HSE06 run on orthorhombic ordered Sn0.3Si0.7 (Imm2), neutral point defect V_Si (site 1 of 7), cell size N_atoms = 30 finished: density of states within about 0.4 eV of the Fermi level = 0.165 states/eV per atom
r²SCAN+D3(BJ)+SOC run on Ti3TaRu4 (P4/mmm), neutral Ta-on-Ti antisite (8-fold site), 32-atom cell finished: density of states within about 0.4 eV of the Fermi level = 0.672 states/eV per atom